{"compound": "Cu4Hg8AuGa3S16", "space_group": "I-4", "method": "DFT-r2SCAN", "G-modulus [GPa]": 19, "Young's modulus [GPa]": 52}
{"compound": "monoclinic Sc2Hf3N4", "space_group": "No. 12", "method": "DFT-r2SCAN", "G-modulus [GPa]": 135, "Young's modulus [GPa]": 332}
{"compound": "orthorhombic Sc5SbS4", "space_group": "No. 71", "method": "DFT-r2SCAN", "G-modulus [GPa]": 54, "Young's modulus [GPa]": 136}
{"compound": "cubic Ir2BeGa", "space_group": "No. 225", "method": "DFT-r2SCAN", "G-modulus [GPa]": 120, "Young's modulus [GPa]": 313}
{"compound": "monoclinic AgRhS2", "space_group": "No. 11", "method": "r²SCAN+D4", "G-modulus [GPa]": 24, "Young's modulus [GPa]": 68}
{"compound": "triclinic Pd5Se8", "space_group": "No. 2", "method": "DFT-r2SCAN", "G-modulus [GPa]": 10, "Young's modulus [GPa]": 25}
{"compound": "orthorhombic YAsTe", "space_group": "No. 62", "method": "DFT-r2SCAN", "G-modulus [GPa]": 45, "Young's modulus [GPa]": 112}
{"compound": "tetragonal MgPt2Al", "space_group": "No. 123", "method": "DFT-r2SCAN", "G-modulus [GPa]": 74, "Young's modulus [GPa]": 193}